Calculated properties

crystal; symmetry; case; functional; result
ScTiNiCu; F-43m, cubic; -; DFT (r2SCAN); "plasma frequency 3.68 eV; rms Fermi velocity 2.91 ×10⁵ m/s; resistivity times mean free path 11.3 ×10⁻¹⁶ Ω m²"
Pd5Pt4Ga4; I4/m; -; DFT (r2SCAN); "shear modulus 45.1 GPa; Young's modulus 125 GPa; Poisson ratio 0.38; density 13.7 g/cm³; hydrostatic bulk modulus 171 GPa; universal anisotropy index 0.43"
Zr2NiAl5; Pbam; -; DFT (r2SCAN); bulk modulus 121 GPa
Au2GaSn8; C2/m; -; DFT (r2SCAN); "interband ε2 (0.5 eV) 164; interband ε2 (0.75 eV) 115; interband ε2 (1 eV) 83; interband ε2 (1.25 eV) 61; interband ε2 (1.5 eV) 38; interband ε2 (2 eV) 19"
Sc2CrGaC; P4/mmm; -; DFT (r2SCAN); "field gradient Vzz (Sc) -9.87 ×10²¹ V/m²; field gradient's asymmetry (Sc) 0.14; quadrupole coupling size (Sc) 52.5 MHz; highest NQR line (Sc) 11.2 MHz; field gradient Vzz (Cr) -14.5 ×10²¹ V/m²; field gradient's asymmetry (Cr) 0.00"
EuPdSb; Pnma, orthorhombic; 151Eu Mössbauer spectrum; DFT (r2SCAN); "isomer shift against EuF3 (Eu) -8.6 mm/s; quadrupole coupling (Eu) -2.51 mm/s; field gradient Vzz (Eu) -2.00 ×10²¹ V/m²; field gradient's asymmetry (Eu) 0.91"
LiPb2InI6; R3, rhombohedral; -; r2SCAN+rVV10; "mean Bader charge (Li) 0.91 e; mean Bader charge (Pb) 1.02 e; mean Bader charge (In) 0.63 e; mean Bader charge (I) -0.60 e"
LiSrPd; P4/nmm, tetragonal; -; DFT (r2SCAN); "mean Bader basin volume (Li) 3.9 Å³; mean Bader basin volume (Sr) 22.0 Å³; mean Bader basin volume (Pd) 45.1 Å³"